Simulation summary

| Formula | Symmetry | Case | Method | Result |
|---|---|---|---|---|
| tin tantalum oxide (SnTa2O6) | C2/c | diffusion of interstitial Sn, ion charge: 2, path: the easiest | HSE06 on a learned potential's paths | migration barrier E_m 0.79 eV |
| orthorhombic perovskite gadolinium orthogallate | - | - | DFT (r2SCAN) | ΔH_f -2.9 eV atom⁻¹ |